Simulation summary

magnesium aluminium oxide spinel (Fd-3m), Ta at an interstitial site / DD-RSH-CAM (remark: a lower state may be missing; this method missed its lab check on levels) / emission width at 300 K (hole capture at charge +3) 0.89 eV